HfO2 [Pca2_1], V_O–C_O pair, charge +3, spin 1/2, on the O site with 3 Hf at a mean 2.10 Å and the O site with 4 Hf at a mean 2.18 Å, about C1 symmetry, nucleus: Hf with 6 O at 2.02 to 2.18 Å, 2.99 Å from the atom with the most spin / r²SCAN on HSE06 geometries (remark: the electron may be partly the host's own; the isotropic part lacks core polarization) / isotropic hyperfine coupling constant of ¹⁷⁷Hf: 11.4 MHz / ¹⁷⁷Hf dipolar HFC A_dip (A∥ = A_iso + 2A_dip): 2.53 MHz